Calculations on Ca2TiGeO6 (space group Fm-3m) with LDA yield a calculated E_gap of 2.86 eV.
With PET-OMat-S (machine-learned potential), we obtain for Sc4GaAs5 (space group Imm2) an E_form of -0.73 eV/atom.
Calculations on La3AlO (space group Pm-3m) (+3.38% [110]/[001] shear strain) with PET-MAD-S 1.6 (machine-learned potential) yield a wavenumber of the lowest-lying optical phonon at the Brillouin zone centre (negative if imaginary) of 69.68 1/cm.
Calculations on vacancy-ordered double perovskite Rb2HfCl6 (space group Fm-3m) with HSE yield a calculated minimum vertical band gap of 5.556 eV.
With r²SCAN, we obtain for AlPO4 (space group P21) (+2.4% biaxial strain in the (001) plane, other dimensions held) a calculated minimum vertical band gap of 6.215 eV.
With r²SCAN, we obtain for YScIn2N4 (space group I4/mmm) (under 8 GPa pressure) an atomic volume of 12.4 Å³/atom.
With optB88-vdW, we obtain for LiLaRhSb (space group F-43m) an E_form of -0.77 eV/atom.
With GGA-PBEsol, we obtain for Rb3Cr3SeS5 (space group Cm) an atomic volume of 21.3 Å³/atom.
Calculations on KMgAuSe2 (space group P2/c) with r2SCAN+D3(BJ) yield an E_form of -1.08 eV/atom.
Calculations on Cs2H4AsP (space group Imm2) with PET-OMat-S+D3(BJ) (machine-learned potential) yield a θD from the mean sound velocity of 182.3 K.
Calculations on Fe2Si (space group P-3m1) with LDA yield an electronic density of states near the Fermi level (within about 0.2 eV) of 0.692 states/eV per atom, a spin polarization near the Fermi level of 31.76 % and a largest local spin magnetic moment μ_spin of 2.358 μB.
Calculations on LaRuCoAs2 (space group I-4m2) with HSE (remark: without LO-TO splitting) yield a maximum zone-center phonon frequency (no LO-TO splitting) of 310 1/cm.
With GGA-PBEsol, we obtain for CuGaTeS (space group Cc) a hole effective mass (harmonic mean over directions) of 0.221 m_e, a polycrystalline shear modulus in the Voigt-Reuss-Hill approximation of 31.52 GPa, a Hill Young's modulus EH of 82.11 GPa, a highest phonon frequency at q = 0 for the cell used in the calculation of 322.1 1/cm, a mixing energy relative to CuGaS2 and CuGaTe2 in the I-42d structure of 32.38 meV/atom and a VRH Poisson's ratio of 0.303.
Calculations on Sc2S2Te (space group Immm) with PBEsol0 yield a calculated minimum vertical band gap of 2.796 eV.
With HSE, we obtain for Ag2InAlO2Se2 (space group P1) a calculated minimum vertical band gap of 1.397 eV.
Calculations on InAlSe2Te (space group Cm) (+1.6% isotropic strain within the (001) plane) with r2SCAN+D3(BJ) yield an energy difference ΔE with respect to the unstrained lattice of 4.939 meV/atom and an avg. in-plane stress (+ = tension) of 1.863 GPa.